Simulation summary

According to PBEsol, Nᵢ⁰ in gold (Au) (space group Fm-3m) (27-atom cell) (remark: doubtful) has a density of states N(E) averaged over approximately E_F ± 0.4 eV of 0.316 states/eV per atom.

According to r2SCAN, Ni₄AgCuIn₂ (space group Pm) has a theoretical bandgap energy of 0.0 eV.